According to mBEEF, a (11-20)-oriented CeAgGe surface (P63mc, hexagonal) (t_film = 9.0 Å) has a largest spin moment on one atom of 1.006 μB. At the HLE17 level, CaY2As2 (P4/mbm, tetragonal) shows a density of states within about 0.2 eV of the Fermi level of 0.307 states/eV per atom. At the HSE06 level, arsenic at the antimony position (As_Sb) (next to 4 Ga) in InGaPSb (P-4m2, tetragonal) (1 of 8 replaced) shows a computed widest gap near the Fermi level of 0.465 eV and a computed gap between filled and empty levels of 0.465 eV. At the PBEsol level, a (10-10)-oriented TiIr3 surface (P63/mmc, hexagonal) (t_film = 9.5 Å) shows a work function of 4.49 eV.